Computed values

| Compound | System | Functional | Remark | E(TS) − E(adsorbed reactants) [eV] | E(TS) − E(separated reactants) [eV] | Overall barrier E_b (biggest climb from any state to a downstream state, up to and including desorption) [eV] |
|---|---|---|---|---|---|---|
| low-cristobalite SiO2(101) carrying 4.9 single (Q³) SiOH groups per 100 Å² | reaction O-AlBr2* + H2O → O-AlBr(OH)* + HBr (co-reactant's ligand exchange; following O-H* + AlBr3 → O-AlBr2* + HBr; the grafted Al is bonded to one O and one OH of the surface), simulation cell of area 1.63 nm² | HSE06-D3(BJ)//r²SCAN+rVV10 with a CCSD(T) cluster correction | r2SCAN+rVV10 missed its lab check on barriers; a higher saddle may lie on the way; a lower path may exist; the products lie above the transition state; the saddle covers only part of the step | 1.25 | 0.24 | 1.58 |